According to DFT (r2SCAN), an O atom (bonded to 2 In, 1 Ga and 1 Zn; 3.71 Å from the defect) at interstitial H (charge -1; as H on metal; nearest metals In at 1.9 Å, Zn at 1.9 Å, Zn at 2.5 Å, In at 3.2 Å and In at 3.3 Å) in a-InGaZnO4 (cooling rate 3 K/ps) (remark: such values missed their lab check; a learned potential made the glass; usually not the lowest form at this charge; includes a lasting rearrangement of the glass) has a quadrupole coupling C_Q of ¹⁷O of 1.58 MHz and a field-gradient asymmetry η of 0.89.

According to hybrid DFT (HSE06), silicon-site carbon (C_Si) in beta-trisilicon tetranitride (charge -3, spin 1/2, about C1 symmetry, nucleus: Si with 4 N at 1.71 to 2.13 Å and 1 C at 1.94 Å, 1.94 Å from the atom with the most spin) (remark: this charge is never the stable one; the isotropic part lacks core polarization) has an isotropic ²⁹Si hyperfine coupling a of 28.2 MHz and an axial ²⁹Si hyperfine coupling b (A∥ = a + 2b) of 1.61 MHz.

At the PBEsol (partly with r2SCAN force constants) + T-matrix and Boltzmann transport level, gallium-site iron (Fe_Ga) in beta-gallia (space group C2/m) (octahedral Ga site, charge +2, 3 unpaired electrons, no free-carrier scattering, 1e20 defects/cm³) (remark: the same calculation in r2SCAN missed its lab check on dopants that give free carriers; the defect's scattering is probably a little low; leaves out scattering by the defect's spin or reorientation; the change in the bonds probably reaches beyond the atoms calculated; sensitive to a small gap between the defect's levels) shows a mean phonon-defect scattering rate (1.5 THz) of 3.3 ns⁻¹, a mean phonon-defect scattering rate (2 THz) of 12 ns⁻¹, a mean phonon-defect scattering rate (3 THz) of 44 ns⁻¹, a mean phonon-defect scattering rate (4 THz) of 63 ns⁻¹ and a mean phonon-defect scattering rate (6 THz) of 79 ns⁻¹.

According to r2SCAN+rVV10, the etch step *PH + HF(g) → F (on 2 In) + *PH-H (HF splitting its H-F bond) on InP(100)-(2×2), ending in P dimers with one H each (lateral cell area of 1.39 nm²) (remark: not checked against measurements) has an activation barrier (from the adsorbed state) of 0.59 eV, a transition-state energy (relative to the separated reactants) of 0.21 eV and a reverse barrier of 0.86 eV.

At the HSE06 on r2SCAN geometries level, a Ga atom (neighbours O at 1.80, 1.85 and 1.89 Å; nearest metal Zn at 2.73 Å; 2.25 Å from the defect) with the most spin in its sphere at an O vacancy holding one H (charge 0; as H on metal; the missing O was bonded to 2 In, 1 Ga and 1 Zn; nearest metals Zn at 2.1 Å, In at 2.2 Å, In at 2.2 Å, Ga at 2.2 Å and Zn at 3.4 Å) in a-InGaZnO (In:Ga:Zn = 2:1:3) (remark: not checked against measurements; a learned potential made the glass; this method's Ga and In couplings were 30 to 70% too small in two measured radicals; the isotropic part lacks core polarization; this form is never the stable one in HSE06) shows an isotropic ⁶⁹Ga hyperfine coupling of 996 MHz, a principal ⁶⁹Ga hyperfine value (smallest in size) of 934 MHz, a principal ⁶⁹Ga hyperfine value (middle in size) of 937 MHz and a principal ⁶⁹Ga hyperfine value (largest in size) of 1118 MHz.

At the scalar-relativistic Hartree-Fock level, an isolated pair of neutral Sc and Y atoms (lowest electronic state found, relative to the separate atoms) (remark: not checked against measurements) shows an interaction energy (2 Å apart) of 4.130 eV, an interaction energy (2.2 Å apart) of 2.388 eV and an interaction energy (2.4 Å apart) of 1.008 eV.

At the HSE06-D3(BJ)//r2SCAN+rVV10 level, the reaction SiH4(g) → SiH3* + H* (dissociative adsorption) at two neighbouring atoms of a step's edge (bare Si and bare Si) on otherwise hydrogen-covered (000-1) face of 4H-SiC with bilayer steps (2.62 nm² slab cell) (remark: r2SCAN+rVV10 missed its lab check on barriers; a barrierless path may exist; a spin crossing wasn't calculated; a structure isn't fully relaxed; its electronic state is in doubt) shows an activation barrier (from the adsorbed state) of 0.00 eV, a transition-state energy (relative to the separated reactants) of -0.37 eV and an overall barrier (largest rise from any state to a later one) of 0.00 eV.

According to DFT-LDA, a rutile TiO2 supercell (8 formula units) containing 1 interstitial H plus 1 In substituting for Ti (stress-free P1 cell, most stable atomic arrangement found, axes from the ideal rutile unit cell (a ≤ b)) (remark: the same calculation in PBEsol on the r2SCAN+rVV10 structure missed its lab check) has an optical permittivity along a of 6.63, an optical permittivity along b of 6.66 and an optical permittivity along c of 7.47.